Simulation summary

GaLaO$_{6}$Te (space group P312) was studied in r²SCAN, where its G equals 60 GPa and its Young's modulus E equals 158 GPa.
C$_{2}$CdO$_{6}$Rb$_{2}$ (space group R-3m) was studied in r²SCAN, where its G equals 14 GPa and its Young's modulus E equals 38 GPa.